r2SCAN predicts that Te substituting for Se (next to 1 Nb and 2 Zr) in a sheet of Zr2NbSe6 (1 in 18) has a substitution energy of 0.78 eV.

MACE-MPA-0 (machine-learned potential) gives Si_N (site 1 of 3) in trigonal InAl₅N₃P₃ (No. 156) (1 in 12) a substitution energy of 4.45 eV.

rev-vdW-DF2 gives Y substituting for Ca in BaCa (R-3m) (1 in 16) a substitution energy of 0.72 eV.

r²SCAN+SOC gives Se_Te in hexagonal Sc₆CrTe₂ (No. 189) (1 in 6) (remark: doubtful: it includes the strain energy of another functional's geometry) a substitution energy of -0.50 eV.

r2SCAN gives As substituting for O (next to 4 Cu) in Ag2Cu2O3 (Fddd) (1 in 12) (remark: doubtful) a substitution energy of 2.37 eV.

optB88-vdW gives Sb_Se (site 3 of 4) in orthorhombic ordered TiW₀.₅Mo₀.₅Se₄ (No. 44) (1 in 16) (remark: doubtful: it includes the strain energy of another functional's geometry) a substitution energy of 1.94 eV.

MACE-MPA-0 (machine-learned potential) gives N_O (next to 2 Sb and 1 Sc) in monoclinic ScSbO₄ (No. 15) (1 in 16) a substitution energy of 4.69 eV.

r2SCAN predicts that Cl_C in hexagonal TaMo₃C₂N₂ (No. 187) (1 in 8) has a substitution energy of 1.92 eV.

rMS-RPBEl predicts that As substituting for Ge (site 4 of 4) in Si5CGe4 (P1) (1 in 12) (remark: doubtful: it includes the strain energy of another functional's geometry) has a substitution energy of 0.48 eV.

PET-OMat-S (machine-learned potential) predicts that Nb_Ta (next to 12 Co and 4 Ta) in tetragonal TiTa₃Co₈ (No. 115) (1 in 6) has a substitution energy of 0.21 eV.

MACE-MPA-0 (machine-learned potential) predicts that Pd_Si in low cristobalite (silica) (1 in 8) (remark: doubtful) has a substitution energy of 10.46 eV.

PBEsol gives Hg substituting for In (site 1 of 2) in Pd12In3Sn (P4/mmm) (1 in 6) a substitution energy of 1.25 eV.

PBEsol gives Sb substituting for Se in ZnIr2Se4 (I41/amd) (1 in 16) a substitution energy of 1.09 eV.

r²SCAN+SOC gives Sn substituting for Al in MgZr6Al (P4/mmm) (1 in 4) a substitution energy of -0.41 eV.

PBEsol predicts that Fe_Mo in orthorhombic ordered V₃W₀.₅Mo₀.₅ (No. 38) (1 in 4) has a substitution energy of -0.27 eV.

PBEsol gives Si_Ge in orthorhombic FeGaGe (No. 70) (1 in 12) a substitution energy of -0.25 eV.